1. FeCo<sub>2</sub>Ga [Fm-3m, #225]: WC N(E) within ~0.2 eV of E<sub>F</sub> 0.279 states/eV per atom, ⟨v<sub>F</sub>⟩ 6.047 10⁵ m/s, spin polarization ratio near the Fermi energy 57.23 %, largest on-site spin moment 2.745 Bohr magnetons
2. CaAuSb [P6<sub>3</sub>mc, #186]: DFT-LDA N(E) within ~0.2 eV of E<sub>F</sub> 0.077 states/eV per atom
3. Mn2Ag [I4/mmm]: DFT-LDA (remark: not the ground state) N(E) within ~0.2 eV of E<sub>F</sub> 0.792 states/eV per atom, ⟨v<sub>F</sub>⟩ 3.167 10⁵ m/s, spin polarization ratio near the Fermi energy -2.09 %, largest on-site spin moment 3.192 Bohr magnetons
4. TaRh<sub>2</sub> [Cmcm, #63]: DFT (PBEsol) N(E) within ~0.2 eV of E<sub>F</sub> 0.666 states/eV per atom